1. Al4N2PAs [Pmm2]: DFT (r2SCAN) density of states within about 0.2 eV of the Fermi level 0.093 states/eV per atom